Computed values

| Crystal | Symmetry | Case | Functional | ΔE vs. the undeformed cell [meV atom⁻¹] | Tangential stress [GPa] |
|---|---|---|---|---|---|
| ordered Ge<sub>0.875</sub>Si<sub>0.125</sub> | R3, no. 146 | +1.5% shear deformation between [0001] and [1-100] | PET-MAD-S 1.6 (machine-learned potential) | 0.683 | 0.709 |